{"compound": "K2ZnSn", "space_group": "Cmcm", "system": "carriers: electrons", "method": "a thermal average over PBEsol's bands (fitted to HSE06's)", "electron conductivity mass m*_c [m_0]": 0.70}
{"compound": "orthorhombic AuK2Sb", "space_group": "Cmcm, #63", "system": "carriers: electrons", "method": "a thermal average over PBEsol's bands (fitted to HSE06's, with spin-orbit coupling)", "electron conductivity mass m*_c [m_0]": 0.35}